Computed values

With rev-vdW-DF2, we obtain for the band of the Se-H stretch of SeH bonded to Hf (one mode per cell) at the reacting site after the step O-HfCl3* + H2Se → O-HfCl2(SeH)* + HCl (earlier: HfCl4 binds at O-H and loses Cl as HCl) on α-cristobalite SiO2(101) with 4.9 single silanols per nm² (1.6 nm² cell) (remark: such values missed their lab check in r2SCAN+rVV10; the product may have lower forms) a harmonic wavenumber of 2300 cm-1.

Calculations on the band of the wag of H bonded to Ru and Si (the higher in wavenumber of 2 such; one mode per cell) at the reacting site before the step Cl* + SiH3* → SiH3Cl (earlier: SiH3Cl dissociates at its bond to Cl) on clean Ru(0001) (supercell cross-section 1.0 nm²) with PBEsol (remark: such values missed their lab check in r2SCAN+rVV10) yield a harmonic wavenumber of 421 cm-1.

With r2SCAN+rVV10, we obtain for the band of the C-C stretch of CH bonded to two C and Ru (mixed with the bend of CH bonded to two C and Ru; the 2nd highest in wavenumber of 3 such; one mode per cell) at the reacting site after the step Si-H* + Ru(EtCp)(dmpd) → Si-Ru(EtCp)* + Hdmpd (dmpd = 2,4-dimethylpentadienyl) on Si(100)-(2×1), with one H on each dimer atom (1.2 nm² cell) (remark: the product may have lower forms) a harmonic wavenumber of 1423 cm-1.

Calculations on the band of the O-H stretch of OH bonded to Ga and In (one mode per cell) at the reacting site after the step O-SiH2(NHtBu)* + H2O → O-SiH2(OH)* + tBuNH2 (earlier: SiH2(NHtBu)2 binds at O-H and loses NHtBu as tBuNH2) on OH-terminated amorphous InGaZnO₄ (6.9 OH nm⁻²) (supercell cross-section 1.2 nm²) with PBEsol (remark: such values missed their lab check in r2SCAN+rVV10; one small patch, and a learned potential made the glass; the product may have lower forms) yield a harmonic wavenumber of 3628 cm-1.

With r2SCAN+rVV10, we obtain for a gain peak (mostly the scissor of NH2 bonded to Hf and Si) in the infrared difference spectrum (after less before, reacting groups only, field normal to the surface, 20 cm-1 line width) of the step N-H* + HfCl4 → N-HfCl3* + HCl on β-Si3N4(10-10) with 4.5 NH2 and 4.5 NH per nm² (1.3 nm² cell) (remark: such values missed their lab check in r2SCAN+rVV10; the product may have lower forms) a harmonic wavenumber of 1604 cm-1.

With rev-vdW-DF2, we obtain for the band of the bend of OH bonded to two Al (the highest in wavenumber of 3 such; 2 modes per cell) at the reacting site before the step O-H* + HfCl4 → O-HfCl3* + HCl on amorphous Al2O3 with 7.2 OH per nm² (1.1 nm² cell) (remark: such values missed their lab check in r2SCAN+rVV10; one small patch, and a learned potential made the glass; other bonds also changed, which the equation doesn't show) a harmonic wavenumber (intensity-weighted mean) of 1066 cm-1.

With rev-vdW-DF2, we obtain for the band of the antisymmetric C-H stretch of CH3 bonded to Si (6 modes per cell) at the reacting site after the step SiMe3(NMe2) → SiMe3* + NMe2* on clean Ge(100)-p(2×2) with buckled dimers (supercell cross-section 1.3 nm²) (remark: the product may have lower forms) a harmonic wavenumber (intensity-weighted mean) of 2996 cm-1.

Calculations on the O–Al complex (Oᵢ–Al_{Si}) in 4H-SiC (4H polytype, charge 0, Cs symmetry, local vibrational mode: the highest of 2, mainly a stretch of C-O) with r2SCAN yield a harmonic wavenumber of 1238 cm-1, a harmonic wavenumber (¹⁸O in place of ¹⁶O at the defect's O) of 1209 cm-1 and a harmonic wavenumber (¹³C in place of ¹²C at a C 1.38 Å from the defect's O) of 1212 cm-1.

Calculations on the band of the Hf-O stretch of O bonded to Hf and Mo (mixed with the antisymmetric Hf-O stretch of O bonded to three Hf and Mo; Mo-O stretch of O bonded to three Hf and Mo; one mode per cell) at the reacting site before the step O-H* + O-MoO2Cl* → (O)2MoO2* + HCl (earlier: MoO2Cl2 binds at O-H and loses Cl as HCl) on hydroxylated (-111) face of monoclinic-phase HfO₂ with singly coordinated OH at 2.3 nm⁻² and bridging OH at 2.3 nm⁻² (supercell cross-section 1.3 nm²) with r2SCAN+rVV10 (remark: such values missed their lab check in r2SCAN+rVV10; other bonds also changed, which the equation doesn't show) yield a harmonic wavenumber of 509 cm-1 and a harmonic wavenumber with D in place of H of 511 cm-1.

With RPBE at r2SCAN's lattice, we obtain for the N–Al complex (NO–AlSc) in C-type Sc₂O₃ (charge +4, C1 symmetry, local vibrational mode: the 3rd highest of 6 found about its light atoms) (remark: its lab check passed, but had no case like this) a harmonic wavenumber of 813 cm-1.

Calculations on the H–Ti complex (Hᵢ–Ti_{Al}) in wurtzite AlN (charge -1, Cs symmetry, local vibrational mode: the highest of 3, mainly a stretch of Ti-H) with PBEsol at r2SCAN's lattice yield a harmonic wavenumber of 1803 cm-1.

With PBEsol at r2SCAN's lattice, we obtain for the Mn–Be complex (MnGa–BeGa) in alpha-GaN (charge +1, Cs symmetry, local vibrational mode: the 3rd highest of 3 found about its light atoms, in a phonon gap) (remark: its lab check passed, but had no case like this) a harmonic wavenumber of 417 cm-1.